First-principles data

## ZrTiAs2 in P63mc, (11-20) surface, 7.4 Å film
r²SCAN results
surface formation energy: 1.45 J/m^2

## Cd₃S₂Te in #186, (101̄0) surface, 11.1 Å film
HSE results
surface formation energy: 0.22 J/m^2